AuRb₄ICl₂ [P2/m, monoclinic] by r²SCAN+rVV10 -> E(VB) − E(VB−1) 0.71 eV
Al₂V₅ [C2/m, monoclinic] by r2SCAN meta-GGA (remark: metallic, and in good metals electrons carry most of the heat) -> bulk-to-shear modulus ratio 1.74, longitudinal speed of sound 6.73 km s⁻¹, S-wave velocity VS 3.84 km s⁻¹, average sound velocity 4.26 km s⁻¹, θD 525 K, κ_min 1.4 W/m-K
Ca₅BaTe₆ [C2/m, monoclinic] by r²SCAN+rVV10 -> pressure derivative of the band gap -69.4 meV/GPa, calculated slope of Eg versus the natural logarithm of volume 2.74 eV, calculated aV (lowest direct gap) 1.92 eV, modulus of hydrostatic compression 39.6 GPa
AgLiKBr₃ [P2₁/m, monoclinic] by r²SCAN+rVV10 -> electron effective mass along the b axis 0.38 m₀, electron effective mass m* along a direction tilted 3° from the reciprocal axis a* 0.48 m₀, electron effective mass in a direction tilted 3 degrees from the c axis 0.50 m₀
V₅S₄ [I4/m, tetragonal] by r2SCAN meta-GGA -> interband imaginary permittivity ε″ at 3 eV 14, interband imaginary permittivity ε″ at 5 eV 5.6
CrPdP [P-62m] by r2SCAN meta-GGA -> μ0M 0.87 T, spin polarization at the Fermi level -4 %
Ga₃Au₂Sc₃ [Cmcm, orthorhombic] by r2SCAN meta-GGA -> D(EF) with spin-orbit interaction 0.47 per eV per atom
Y6Bi3SbTe2 [C2/m] by r²SCAN+rVV10 -> interband imaginary permittivity ε″ at 3 eV 11, interband imaginary permittivity ε″ at 5 eV 9.6
Ga₃Zr₂Hf₃ [P6₃/mcm, hexagonal] by r2SCAN meta-GGA -> number of 5d electrons per hafnium atom in filled states 2.9, centre of gravity of the occupied Hf 5d states with respect to the Fermi energy -1.46 eV, number of 4d electrons per zirconium atom in filled states 3.1, centre of gravity of the occupied Zr 4d states with respect to the Fermi energy -1.68 eV, number of 4s electrons per gallium atom in filled states 1.1, centre of gravity of the occupied Ga 4s states with respect to the Fermi energy -6.46 eV
ZnNi₆Mo [Pmm2, orthorhombic] by r2SCAN meta-GGA -> reflectance at a wavelength of 450 nm 66 %, reflectance at a wavelength of 550 nm 66 %, reflectance at a wavelength of 633 nm 68 %, reflectance at a wavelength of 650 nm 68 %
Li₂FeCrP₂O₈ [P2₁/m, monoclinic] by HSE06 hybrid DFT -> maximum absolute site-projected moment within Fe spheres 3.47 μ_B, maximum absolute site-projected moment within Cr spheres 3.23 μ_B
AuLa₅Si₂ [I4/mcm, tetragonal] by r2SCAN meta-GGA -> mean Bader charge on lanthanum atoms 1.07 e, mean Bader charge on gold atoms -2.14 e, mean Bader charge on silicon atoms -1.62 e
Sb₆O₁₃ [Imm2, orthorhombic] by r2SCAN meta-GGA -> calculated aV (lowest direct gap) -11.5 eV, modulus of hydrostatic compression 126 GPa
Al₇Pd₁₆Zr₆ [Fm-3m, cubic] by r2SCAN meta-GGA -> volume-normalised absorption cross-section of a small spherical particle in water over 400–700 nm 17 μm²/μm³, volume-normalised absorption cross-section of a small spherical particle in water over 700–1350 nm 5.1 μm²/μm³
Zn₄Ag₃Sc [P4/mmm, tetragonal] by r2SCAN meta-GGA -> real part of the dielectric function at 633 nm -4.1, ε2 at 633 nm 15
UAgF₆ [P4₂/mcm, tetragonal] by HSE06 hybrid DFT -> maximum absolute site-projected moment within U spheres 0.87 μ_B
Ti4AlSb [C2/m] by r2SCAN meta-GGA -> magnitude of CQ(Sb) 143 MHz, position of the highest-frequency peak in the antimony NQR spectrum 40.7 MHz
Fe₄Zr₃Ge₂Si₂ [Immm, orthorhombic] by r2SCAN meta-GGA -> ρ_calc 6.96 g/cc
KLiMoO4·H2O [Pbca] by HSE06 hybrid DFT -> calculated Eg 6.08 eV
InLiK₂As₂ [Cmce, orthorhombic] by r²SCAN+rVV10 shifted to the HSE06 gap -> long-wavelength refractive index 2.73, high-frequency dielectric constant 7.48, refractive index at a wavelength of 589 nm 3.22, long-wavelength Δn 0.161, birefringence Δn at 589 nm 0.164, direct optical absorption onset E_onset at 1 μm⁻¹ 1.53 eV
U₂AgNa₂Se₆ [C2/m, monoclinic] by r²SCAN+rVV10 -> effective mass of electrons 2.90 m₀
C₁₂H₆MnN₂O₄ [C2/c, monoclinic] by r²SCAN+rVV10 -> conduction-band density-of-states effective mass 5.0 m₀, effective density of states for electrons at T = 300 K 2.8e+20 per cm³, energy separation to the next conduction band of the same spin 0.17 eV, valence-band hole effective mass 23 m₀, hole density-of-states effective mass 16 m₀, NV (300 K) 1.6e+21 per cm³
FePd5Zn4 [P4/mmm] by r2SCAN meta-GGA -> cell volume per atom 13.9 Å^3/atom
Sr2MgRh4Ga3 [P-4m2] by r2SCAN meta-GGA -> average Bader volume of Sr 18.0 Å³, average Bader volume of Mg 6.5 Å³, average Bader volume of Rh 25.1 Å³, average Bader volume of Ga 16.7 Å³